First-principles data

At the r2SCAN+rVV10 level, TaCl5 on the bare (10-10) surface of wurtzite ZnO (molecular adsorbate, areal density 0.75 nm⁻²) (remark: at best metastable, as a reacted form is lower in r2SCAN+rVV10; a bond of the surface opens) shows a deformation energy of the surface of 4.72 eV, an adsorbate contribution to the deformation energy of 5.46 eV, an interaction energy of the strained adsorbate and surface in the distortion/interaction analysis of -14.14 eV, a nonlocal correlation contribution to the adsorption energy (dispersion) of -0.66 eV, an adsorption ΔZPE of 0.04 eV and a maximum adsorbate vibrational wavenumber (harmonic approximation) of 351 cm^-1. At the r2SCAN+rVV10 level, AsH3 on the clean TiN(111) surface, Ti-terminated (molecular adsorbate, areal density 1.08 nm⁻²) (remark: the slab's magnetism is unchecked; the slab's magnetism is probably much exaggerated; at best metastable, as a reacted form is lower in r2SCAN+rVV10) shows a deformation energy of the surface of 0.00 eV, an adsorbate contribution to the deformation energy of 0.02 eV, an interaction energy of the strained adsorbate and surface in the distortion/interaction analysis of -1.04 eV, a nonlocal correlation contribution to the adsorption energy (dispersion) of -0.21 eV, an adsorption ΔZPE of 0.04 eV and a maximum adsorbate vibrational wavenumber (harmonic approximation) of 2144 cm^-1. According to r2SCAN+rVV10, SiHMe3 adsorbed on bare Cu2O(111) (molecular adsorbate, areal density 0.81 nm⁻²) (remark: at best metastable, as a reacted form is lower in r2SCAN+rVV10) has a deformation energy of the surface of 0.18 eV, an adsorbate contribution to the deformation energy of 0.18 eV, an interaction energy of the strained adsorbate and surface in the distortion/interaction analysis of -1.52 eV and a nonlocal correlation contribution to the adsorption energy (dispersion) of -0.36 eV. According to r2SCAN+rVV10, O2 adsorbed on zinc-blende ZnS(110), with one H2S for each top Zn, a third of them split into SH and H (coverage 0.82 per nm², intact) (remark: at best metastable, as a reacted form is lower in r2SCAN+rVV10) has a deformation energy of the surface of 0.00 eV, an adsorbate contribution to the deformation energy of 0.00 eV, an interaction energy of the strained adsorbate and surface in the distortion/interaction analysis of -0.16 eV, a nonlocal correlation contribution to the adsorption energy (dispersion) of -0.10 eV, an adsorption ΔZPE of 0.01 eV and a maximum adsorbate vibrational wavenumber (harmonic approximation) of 1607 cm^-1. According to r2SCAN+rVV10, HNMe2 adsorbed on α-cristobalite SiO2(101) with 4.9 Cl per nm² (coverage 0.61 per nm², intact) has a deformation energy of the surface of 0.04 eV, an adsorbate contribution to the deformation energy of 0.00 eV, an interaction energy of the strained adsorbate and surface in the distortion/interaction analysis of -0.38 eV and a nonlocal correlation contribution to the adsorption energy (dispersion) of -0.23 eV. According to r2SCAN+rVV10, SiMe2(NMe2)2 adsorbed on 4H-SiC(0001), with one H on each top Si atom (molecular adsorbate, areal density 1.02 nm⁻²) has a deformation energy of the surface of 0.00 eV, an adsorbate contribution to the deformation energy of 0.02 eV, an interaction energy of the strained adsorbate and surface in the distortion/interaction analysis of -0.41 eV and a nonlocal correlation contribution to the adsorption energy (dispersion) of -0.37 eV. According to r2SCAN+rVV10, adsorbed O3 on clean TaC(100) (molecular adsorbate, areal density 0.78 nm⁻²) (remark: at best metastable, as a reacted form is lower in r2SCAN+rVV10) has a deformation energy of the surface of 1.12 eV, an adsorbate contribution to the deformation energy of 1.24 eV, an interaction energy of the strained adsorbate and surface in the distortion/interaction analysis of -7.18 eV, a nonlocal correlation contribution to the adsorption energy (dispersion) of -0.19 eV, an adsorption ΔZPE of 0.02 eV and a maximum adsorbate vibrational wavenumber (harmonic approximation) of 888 cm^-1. At the r2SCAN+rVV10 level, SiBr4 adsorbed on H-terminated Si(111), with one H on each top Si atom (molecular adsorbate, areal density 0.87 nm⁻²) shows a deformation energy of the surface of 0.00 eV, an adsorbate contribution to the deformation energy of 0.00 eV, an interaction energy of the strained adsorbate and surface in the distortion/interaction analysis of -0.32 eV, a nonlocal correlation contribution to the adsorption energy (dispersion) of -0.27 eV, an adsorption ΔZPE of 0.01 eV and a maximum adsorbate vibrational wavenumber (harmonic approximation) of 491 cm^-1. At the r2SCAN+rVV10 level, W(NtBu)2(NMe2)2 adsorbed on fluorinated bixbyite In2O3(111), with 3.4 bridging F per nm² (molecular adsorbate, areal density 0.56 nm⁻²) (remark: a bond of the surface opens) shows a deformation energy of the surface of 1.65 eV, an adsorbate contribution to the deformation energy of 2.24 eV, an interaction energy of the strained adsorbate and surface in the distortion/interaction analysis of -6.32 eV and a nonlocal correlation contribution to the adsorption energy (dispersion) of -1.29 eV. At the r2SCAN+rVV10 level, CF2 adsorbate on a clean TiO2(001) substrate (anatase phase) (molecular adsorbate, areal density 0.78 nm⁻²) (remark: the real surface's reconstruction is left out; the surface is metastable, as it has a lower form; at best metastable, as a reacted form is lower in r2SCAN+rVV10; a bond of the surface opens) shows a deformation energy of the surface of 1.23 eV, an adsorbate contribution to the deformation energy of 0.26 eV, an interaction energy of the strained adsorbate and surface in the distortion/interaction analysis of -4.43 eV, a nonlocal correlation contribution to the adsorption energy (dispersion) of -0.16 eV, an adsorption ΔZPE of 0.10 eV and a maximum adsorbate vibrational wavenumber (harmonic approximation) of 1085 cm^-1. At the r2SCAN+rVV10 level, N2H4 adsorbed on bare bixbyite Y2O3(111) (coverage 0.52 per nm², intact) shows a deformation energy of the surface of 0.13 eV, an adsorbate contribution to the deformation energy of 0.10 eV, an interaction energy of the strained adsorbate and surface in the distortion/interaction analysis of -1.75 eV, a nonlocal correlation contribution to the adsorption energy (dispersion) of -0.20 eV, an adsorption ΔZPE of 0.07 eV and a maximum adsorbate vibrational wavenumber (harmonic approximation) of 3513 cm^-1. At the r2SCAN+rVV10 level, ZrCl4 adsorbed on bare tetragonal SrTiO3(001) with SrO termination (molecular adsorbate, areal density 0.83 nm⁻²) (remark: the real surface's reconstruction is left out; a bond of the surface opens) shows a deformation energy of the surface of 1.61 eV, an adsorbate contribution to the deformation energy of 2.54 eV, an interaction energy of the strained adsorbate and surface in the distortion/interaction analysis of -8.74 eV, a nonlocal correlation contribution to the adsorption energy (dispersion) of -0.41 eV, an adsorption ΔZPE of 0.03 eV and a maximum adsorbate vibrational wavenumber (harmonic approximation) of 768 cm^-1. At the r2SCAN+rVV10 level, SiH2(NHtBu)2 adsorbed on bare β-Ga2O3(010) (molecular adsorbate, areal density 0.49 nm⁻²) (remark: the surface is metastable, as it has a lower form; at best metastable, as a reacted form is lower in r2SCAN+rVV10; a bond of the surface opens) shows a deformation energy of the surface of 2.86 eV, an adsorbate contribution to the deformation energy of 4.45 eV, an interaction energy of the strained adsorbate and surface in the distortion/interaction analysis of -10.81 eV and a nonlocal correlation contribution to the adsorption energy (dispersion) of -0.75 eV. According to r2SCAN+rVV10, clean beta-phase Si3N4(0001) substrate after NO adsorption (molecular adsorbate, areal density 0.67 nm⁻²) (remark: the surface is metastable, as it has a lower form) has a deformation energy of the surface of 2.87 eV, an adsorbate contribution to the deformation energy of 1.10 eV, an interaction energy of the strained adsorbate and surface in the distortion/interaction analysis of -6.16 eV, a nonlocal correlation contribution to the adsorption energy (dispersion) of -0.16 eV, an adsorption ΔZPE of 0.11 eV and a maximum adsorbate vibrational wavenumber (harmonic approximation) of 1365 cm^-1. According to r2SCAN+rVV10, atomic N adsorbed on graphite(0001) (at an adsorbate coverage of 0.77 per square nanometre) has a deformation energy of the surface of 1.00 eV, an interaction energy of the strained adsorbate and surface in the distortion/interaction analysis of -1.39 eV, a nonlocal correlation contribution to the adsorption energy (dispersion) of -0.07 eV, an adsorption ΔZPE of 0.10 eV and a maximum adsorbate vibrational wavenumber (harmonic approximation) of 1264 cm^-1. According to r2SCAN+rVV10, SiHCl3 on clean Ta(110) (molecular adsorbate, areal density 0.81 nm⁻²) (remark: at best metastable, as a reacted form is lower in r2SCAN+rVV10) has a deformation energy of the surface of 0.08 eV, an adsorbate contribution to the deformation energy of 0.01 eV, an interaction energy of the strained adsorbate and surface in the distortion/interaction analysis of -0.60 eV, a nonlocal correlation contribution to the adsorption energy (dispersion) of -0.45 eV, an adsorption ΔZPE of 0.00 eV and a maximum adsorbate vibrational wavenumber (harmonic approximation) of 2296 cm^-1. At the r2SCAN+rVV10 level, dimethylamine (DMA) on clean Au(111) (molecular adsorbate, areal density 0.86 nm⁻²) (remark: the real surface's reconstruction is left out) shows a deformation energy of the surface of 0.04 eV, an adsorbate contribution to the deformation energy of 0.02 eV, an interaction energy of the strained adsorbate and surface in the distortion/interaction analysis of -1.07 eV and a nonlocal correlation contribution to the adsorption energy (dispersion) of -0.36 eV. At the r2SCAN+rVV10 level, O3 on Pt(111) with one fcc-hollow O per four surface Pt atoms in a (2×2) arrangement (molecular adsorbate, areal density 0.94 nm⁻²) (remark: at best metastable, as a reacted form is lower in r2SCAN+rVV10; a bond of the surface opens) shows a deformation energy of the surface of 0.42 eV, an adsorbate contribution to the deformation energy of 0.74 eV, an interaction energy of the strained adsorbate and surface in the distortion/interaction analysis of -2.85 eV, a nonlocal correlation contribution to the adsorption energy (dispersion) of -0.31 eV, an adsorption ΔZPE of 0.03 eV and a maximum adsorbate vibrational wavenumber (harmonic approximation) of 862 cm^-1. According to r2SCAN+rVV10, WF6 adsorbed on bare rutile GeO2(110) (coverage 0.93 per nm², intact) (remark: partly dissociated, with a bond stretched by over 18%) has a deformation energy of the surface of 1.31 eV, an adsorbate contribution to the deformation energy of 3.70 eV, an interaction energy of the strained adsorbate and surface in the distortion/interaction analysis of -6.02 eV and a nonlocal correlation contribution to the adsorption energy (dispersion) of -0.46 eV. At the r2SCAN+rVV10 level, HNMe2 adsorbed on bare TiC(100) (coverage 0.82 per nm², intact) shows a deformation energy of the surface of 0.10 eV, an adsorbate contribution to the deformation energy of 0.02 eV, an interaction energy of the strained adsorbate and surface in the distortion/interaction analysis of -1.27 eV and a nonlocal correlation contribution to the adsorption energy (dispersion) of -0.31 eV. According to r2SCAN+rVV10, W(CO)6 adsorbed on bare Al(111) (coverage 0.91 per nm², intact) (remark: at best metastable, as a reacted form is lower in r2SCAN+rVV10) has a deformation energy of the surface of 0.00 eV, an adsorbate contribution to the deformation energy of 0.01 eV, an interaction energy of the strained adsorbate and surface in the distortion/interaction analysis of -0.38 eV and a nonlocal correlation contribution to the adsorption energy (dispersion) of -0.29 eV. At the r2SCAN+rVV10 level, CO/Ge(111)-(2×2) adatom/rest-atom reconstruction (bare) (molecular adsorbate, areal density 0.60 nm⁻²) (remark: at best metastable, as a reacted form is lower in r2SCAN+rVV10) shows a deformation energy of the surface of 0.00 eV, an adsorbate contribution to the deformation energy of 0.00 eV, an interaction energy of the strained adsorbate and surface in the distortion/interaction analysis of -0.18 eV, a nonlocal correlation contribution to the adsorption energy (dispersion) of -0.10 eV, an adsorption ΔZPE of 0.02 eV and a maximum adsorbate vibrational wavenumber (harmonic approximation) of 2169 cm^-1. At the r2SCAN+rVV10 level, MoCl5* on m-HfO2(001) fluorinated with 7.6 bridging F per nm² (molecular adsorbate, areal density 0.95 nm⁻²) (remark: one of several forms of this termination; the surface is metastable, as it has a lower form) shows a deformation energy of the surface of 1.27 eV, an adsorbate contribution to the deformation energy of 1.86 eV, an interaction energy of the strained adsorbate and surface in the distortion/interaction analysis of -4.91 eV, a nonlocal correlation contribution to the adsorption energy (dispersion) of -0.71 eV, an adsorption ΔZPE of 0.04 eV and a maximum adsorbate vibrational wavenumber (harmonic approximation) of 408 cm^-1. At the r2SCAN+rVV10 level, pyridine adsorbed on hydroxylated monoclinic ZrO2(001), with 7.5 bridging OH per nm² (molecular adsorbate, areal density 0.93 nm⁻²) shows a deformation energy of the surface of 0.43 eV, an adsorbate contribution to the deformation energy of 0.02 eV, an interaction energy of the strained adsorbate and surface in the distortion/interaction analysis of -1.52 eV and a nonlocal correlation contribution to the adsorption energy (dispersion) of -0.40 eV.